Task: estimate the HSE06 result for a neutral O interstitial (Oᵢ) in Al1 La1 Zn1 (Pnma) (24-atom host supercell, chemical potentials taken from the elemental phases) (remark: doubtful: it includes the strain energy of another functional's geometry).
Answer: formation enthalpy -4.06 eV

Task: estimate the PBEsol result for Ti3AlO (Cmcm).
Answer: formation energy -1.34 eV per atom